* thermally activated (plasma-free) ALD of WSi$_2$ on tetragonal WSi$_2$(112) with Si termination, half-cycles in the order WOF$_4$, SiH$_4$, doses: 10 Pa for 2 s then 100 Pa for 10 s, with 5 s purges: a mean-field microkinetic model on rev-vdW-DF2 (worse than guessing on published processes) (remark: this model missed its lab check; some by-products' volatility is assumed; saturation is unsure, as dense layers rebuild the surface; no growth of WSi2, with solid SiO2 favoured; that may be false, as this functional puts deposition too far uphill; not yet steady) net Si growth per cycle (200 °C) 0.00 atoms/nm², net W growth per cycle (200 °C) 0.025 atoms/nm²
* bare alpha-Al$_2$O$_3$ (0001), W atom (in F4W; bonded to 4 F, and to 3 O of the surface) of reacted WF6 (split into F4W (on Al and O) and 2 × F (on Al)), at a coverage of 0.73/nm²: r2SCAN on r2SCAN+rVV10 geometries (remark: other products may be lower) Bader charge of W (ground state) 3.23 e
* clean AlN(10-10) surface, surface Al atom (bonded to 3 N, and to Cl of the adsorbate; 0.1 Å below the adsorbate-free surface's top heavy atom) beside reacted SiCl4 (split into Cl3Si (on Al and N) and Cl (on Al)), at a coverage of 1.08/nm²: HSE06 ΔSCF on r2SCAN+rVV10 geometries (remark: its lab check passed, but had no case like this; its calibration, in a metal, may not carry over; other products may be lower) core-level Al 2p3/2 binding energy (from the vacuum level of the adsorbate-free surface, calibrated to one measured line) 77.87 eV
* the third intermediate in the aqueous cleavage of the Si-N bond of Si(NH2)2F-NHSiH3 (a cluster model of silicon nitride) by water, 6 further explicit waters, in pure water, associative path; at this point: adduct: B3LYP-D4/C-PCM Si-N distance (bond to the leaving group) 1.731 Å, Si-O distance (new bond) 1.684 Å, angle between the new bond and the bond to the leaving group 118 degrees
* a free-standing (011) film of 6 cation layers cut from polar orthorhombic (Pca21) HfO2, polar axis c, 1×2 cell, with 1 × (O²⁻ added on the positive face and O²⁻ taken off on the negative face) per 74 Å² cell: r2SCAN+rVV10 (remark: not checked against measurements) mean bond length of O bound to 2 cations (at the polarization's positive face) 2.00 Å, mean Bader charge of O bound to 2 cations (at the polarization's positive face) -1.29 e, mean bond length of O bound to 3 cations (at the polarization's positive face) 2.12 Å, mean Bader charge of O bound to 3 cations (at the polarization's positive face) -1.31 e
* Cl interstitial in 1:1:2 (In:Ga:Zn) amorphous In-Ga-Zn oxide, E$_F$ = E$_{CBM}$, with respect to ½Cl$_2$, site geometry at charge -1: chloride ion, d(Cl–Zn) = 2.31 and 2.62 Å: HSE06 (relaxed in HSE06) (remark: a learned potential made the glass; not checked against measurements; one site in one model) formation energy (charge -1) -0.97 eV
* anatase TiO2 with 3 Ga for Ti and 3 Ta for Ti in 8 formula units, one quasi-random cell, stress-free, space group P1: r2SCAN+rVV10 (remark: not checked against measurements) mean bond length of Ta 1.964 Å, shortest bond of Ta 1.820 Å, effective coordination number of Ta 5.7, largest displacement of Ta from its ideal site 0.14 Å, mean bond length of Ti 1.935 Å, shortest bond of Ti 1.764 Å
* bare W(110) surface, reaction W(CO)6 → W(CO)5* + CO*, 1.13 nm² supercell: r2SCAN+rVV10 (remark: this method missed its lab check on barriers; a lower path may exist; other bonds change too) transition-state energy (relative to the separated reactants) -5.43 eV
* amorphous Ga-Zn oxide (Ga:Zn = 5:1), O atom (bonded to 1 Ga and 3 Zn at 1.85 to 2.08 Å), defect-free, quenched sample 1: LAK on r2SCAN geometries (remark: such values missed their lab check; a learned potential made the glass) quadrupole coupling C_Q of ¹⁷O 2.70 MHz
* one Cu atom on suspended single-layer 1T-SnS$_2$ with a closest-spaced pair of V_S, one per face: RPBE on r2SCAN+rVV10 geometries (remark: not checked against measurements) barrier to pass through the sheet from where it lands 0.86 eV
* CH$_3$C(CH$_2$)N adspecies on the Si termination of CoSi$_2$(111): rev-vdW-DF2 shortest bond from adsorbate C to surface Si 1.96 Å, shortest bond from adsorbate N to surface Si 1.77 Å, shortest bond from adsorbate N to surface Co 1.94 Å, longest C-H bond length within the adsorbate 1.11 Å, longest C-C bond length within the adsorbate 1.50 Å, C-N bond length within the adsorbate 1.29 Å
* free-standing (001) slab of polar orthorhombic (Pca21) Hf$_{0.5}$Zr$_{0.5}$O$_2$ with 6 cation layers, polar along c, alternating Hf/Zr cation planes, lateral lattice relaxed (areas as cut), bare surfaces named after the polarization direction as cut: one-shot HSE06 on r2SCAN+rVV10 orbitals and geometries (remark: not checked against measurements; the film left that phase as it relaxed, and what it became depends on the search; the k-mesh can miss a band edge) ionisation energy (polarization's positive face) 9.11 eV, ionisation energy (polarization's negative face) 9.10 eV, electron affinity (polarization's positive face) 3.02 eV, electron affinity (polarization's negative face) 3.01 eV, computed band gap (counting any surface states) 6.09 eV
* NH$_3$(ads) → NH$_2$(ads) + H(ads) on Mo(110) at a CH$_2$CHCH$_2$ precoverage of 2.7 nm⁻², surface cell area 1.12 nm²: r2SCAN+rVV10//rev-vdW-DF2 (remark: the same calculation in rev-vdW-DF2 missed its lab check on clean surfaces' barriers; the barrier may be too high, as the path starts above the reactants' lowest state; any barrier to entering the layer is left out) energy of the transition state relative to the gas-phase reactant -0.08 eV
* interstitial F in amorphous InGaZnO4, at a site where it rests at charge -1 as a fluoride ion, with F bonded to Zn at 2.08 Å, In at 2.20 Å, Zn at 2.39 Å, Zn at 2.50 Å, Fermi level at the conduction band minimum, against ½F2: DD-PBE0 (remark: a learned potential made the glass; not checked against measurements; one site in one model) formation energy (charge -1) -3.58 eV
* reaction Si(SiCl$_3$)Cl$_2$(g) + e⁻ → SiCl$_2$⁺(g) + SiCl$_3$⁻(g) + e⁻: B2GP-PLYP-D3(BJ)//ωB97X-D3(BJ) (remark: not checked against measurements) thermochemical threshold energy at 0 K 8.26 eV
* gaseous HfCpCl2, name: dichloro(cyclopentadienyl)hafnium: CCSD(T)//ωB97X-D3(BJ) (remark: not checked against measurements; a ground state's spin is unsure) adiabatic electron affinity 0.85 eV, anion vertical detachment energy 0.98 eV
* an adatom of Ni on free-standing monolayer 1T-PtS2: r2SCAN+rVV10 (remark: the same atoms are lower as another defect; not checked against measurements) binding energy of the free neutral atom to the sheet (positive if bound) 2.94 eV
* SiHCl2 adsorbed on Cu(111): rev-vdW-DF2 shortest bond from adsorbate Si to surface Cu 2.28 Å, shortest bond from adsorbate H to surface Cu 1.73 Å, Cl-Si bond length within the adsorbate 2.09 Å, Si-H bond length within the adsorbate 1.61 Å
* PhSH adsorbed on hydroxylated monoclinic ZrO2(-111), with 4.5 bridging OH per nm², coverage 0.75 per nm², reacted: split into C6H5S (on Zr) and H (on O), 1 S-H bond opened: HSE06-D3//r2SCAN+rVV10 (remark: not checked against measurements; other products may be lower) reactive adsorption energy from the gas (negative if exothermic) -1.88 eV
* Re (space group P63/mmc), neutral Re vacancy: RPBE on r2SCAN geometries (remark: not checked against measurements) formation energy 3.13 eV
* B substituting for Si at the coincidence interface of C54 TiSi2(001) with two sheets of graphene, substituting for Si 4.5 Å from the interface plane, one solute atom per 0.59 nm², matched at 1:4 surface cells, rotated by 0.1°, graphene strained by -2.8% and -3.4%, with a the shortest axis and c the longest: r2SCAN+rVV10 (remark: not checked against measurements; an idealized interface, with no sites tried inside the graphene; the solute relaxes over 1 Å off that site) segregation energy from a substitutional site in bulk TiSi2 (negative if bound) -0.66 eV
* amorphous In-Ga-O with In:Ga = 2:1, In atom (bonded to 7 O at 2.12 to 2.45 Å), quenched sample no. 1, free of defects: r²SCAN (remark: such values missed their lab check, which had only other elements; a learned potential made the glass) quadrupole coupling C_Q of ¹¹⁵In 130 MHz, field-gradient asymmetry η 0.74
* Na–K pair (neutral atoms, isolated), different orbitals for different spins, lowest state found: scalar-relativistic LDA (remark: unlike r2SCAN's) net number of unpaired spins (0.35 Å apart) 0.00, net number of unpaired spins (0.7 Å apart) 0.00
* C (space group Fd-3m), Mg on C's site: r²SCAN (remark: this charge state isn't settled) Bader charge of the Mg atom (defect charge +1) 1.60 e
* RuSi (space group Pm-3m), interstitial H: RPBE (remark: not checked against measurements) formation energy relative to that of H's most stable site (extreme Ru-rich limit, where a native defect costs no energy) 0.92 eV, formation energy relative to that of H's most stable site (extreme Si-rich limit, where a native defect costs no energy) 0.87 eV, formation energy relative to that of H's most stable site (chemical potentials midway between their two extremes) 0.30 eV
* gas-phase dissociative ionization e⁻ + AlHMe2 → AlMe2 + H⁺ + 2 e⁻: ωB97M-V//ωB97X-D3(BJ) (remark: not checked against measurements) thermochemical threshold energy at 0 K 17.14 eV
* wurtzite-structure GaN containing 33.3 at.% magnesium and 16.7 at.% niobium relative to total cations, zero stress, single Ga$_{24}$Mg$_{16}$Nb$_8$N$_{48}$ SQS, homogeneous polarization switching via the nonpolar h-BN-like phase: r²SCAN (remark: the same calculation in r2SCAN+rVV10 missed its lab check; real films switch at far lower fields) intrinsic coercive field from the path's steepest slope (forward) 14.2 MV/cm, intrinsic coercive field from the path's steepest slope (backward) 16.4 MV/cm
* the gas-phase reaction [ZnCl(SH)]2 → 2 ZnCl(SH): a collision-limit estimate on ωB97M(2)//PBE0-D3(BJ) (remark: not checked against measurements) log10 of an upper bound on the high-pressure rate constant in s⁻¹ (200 °C) 7.8, log10 of an upper bound on the high-pressure rate constant in s⁻¹ (300 °C) 9.7, log10 of an upper bound on the high-pressure rate constant in s⁻¹ (400 °C) 11.0
* R3m InGaZnO$_4$ with 11.1% of the In atoms replaced by Hf (1.4×10²¹ cm⁻³), Ga and Zn on separate crystal planes, periodically arranged neutral dopants, cell fixed to the undoped r2SCAN one, site point group m, spin-orbit interaction omitted: HSE06 on r2SCAN geometries (remark: not checked against measurements) computed band gap of the undoped host 2.995 eV
* rhombohedral Bi$_2$Te$_3$, substitutional Ga on the Bi site (GaBi): G0W0@r2SCAN + r2SCAN+rVV10 relaxation energies (remark: a charge may not be stable; spin-orbit coupling matters here, and is left out; not converged with the cell's size; not checked against measurements) transition level above valence band (0/-2) 0.69 eV
* TiN(001)/amorphous Al$_2$O$_3$/TiN(001), model's 33 Al atoms bonded to four O in the amorphous Al2O3 in a stack: PBEsol on r2SCAN geometries (remark: atoms' shifts narrowly missed their lab check; one small model of the interface; the stack has a lower, rebuilt form; the shift's zero is unsure by a few tenths of an eV; the frozen core made Al's shifts 12% off in test molecules) mean initial-state Al 2p binding-energy shift (relative to the mean line 3 to 5.5 Å from the metal in the amorphous Al2O3) 0.02 eV, lowest initial-state Al 2p binding-energy shift (relative to the mean line 3 to 5.5 Å from the metal in the amorphous Al2O3) -0.73 eV, highest initial-state Al 2p binding-energy shift (relative to the mean line 3 to 5.5 Å from the metal in the amorphous Al2O3) 0.81 eV
* amorphous SiO2 with 4.1 OH per nm², reaction O-H* + Ru(cymene)(chd) → O-Ru(cymene)(chd·H)* (Ru(cymene)(chd) = (1,3-cyclohexadiene)(p-cymene)ruthenium) at a full inhibitor layer of (dimethylamino)trimethylsilane (bound by SiMe3(NMe2) + H* → SiC3H9* + C2H7N; 2.8 per nm²), 1.45 nm² cell: r2SCAN+rVV10 (remark: a spectator ligand has slipped on or left its metal; one patch of a glass that a learned potential made; the slab has a lower form) reacting H-C distance at the transition state 1.70 Å, reacting Ru-O distance at the transition state 2.32 Å, reacting O-H distance at the transition state 1.42 Å, reacting Ru-C distance at the transition state 2.18 Å